Simulation summary

According to PBE, rhombohedral Mg2TiSiO6 (R3, rhombohedral) (+1.6% biaxial strain parallel to (10-10), zero out-of-plane strain) has an electron band mass of 2.02 m_e.
According to PBEsol, cubic CsNaMnH6 (F-43m, cubic) has a volume of 15.8 A^3/atom.
At the PBE level, trigonal ordered CdS0.125Se0.5Te0.375 (P3m1, trigonal) (biaxial ε_∥ = -0.5%, (0001) plane) shows a volume of 31.5 A^3/atom.
At the PBE level, pyrochlore Lu2Ti2O7 shows a calculated min. direct gap of 2.690 eV.
At the GW (G0W0 from PBEsol) level, orthorhombic Si2N2O (Cmc2_1, orthorhombic) (biaxial ε_∥ = -2.4%, (001) plane) shows a calculated min. direct gap of 7.502 eV.
At the PBE level, YSc2AlN4 (P4/mmm) shows a Hill-averaged shear modulus G_H of 134.2 GPa, a VRH-averaged elastic modulus E of 322.0 GPa, an elastic constant C11 of 354.6 GPa, an elastic constant C12 of 57.05 GPa and an elastic constant C13 of 106.7 GPa.
According to Stillinger-Weber (force field), orthorhombic ordered Cd0.2Hg0.8Te (Imm2, orthorhombic) has a Hill-averaged shear modulus G_H of 15.43 GPa, a VRH-averaged elastic modulus E of 41.28 GPa, a VRH Poisson's ratio of 0.338, a longitudinal sound speed in the polycrystalline material of 2.870 km/s, a polycrystalline shear wave velocity of 1.421 km/s and a Debye temperature from elastic wave velocities of 147.0 K. When Cd0.2Hg0.8Te (alloy, F-43m) is measured, the Young's modulus is 48.1 GPa (single crystal, (111) face, Bridgman-grown).
At the PBE level, trigonal ordered Sn0.5Ge0.25Si0.25 (P3m1, trigonal) shows a volume of 28.8 A^3/atom.